Calculated properties

When wolframite InTaO4 [P2/c] (+0.5% biaxial strain in the (001) plane) is calculated with DFT (r2SCAN), the calculated smallest direct gap is 4.386 eV.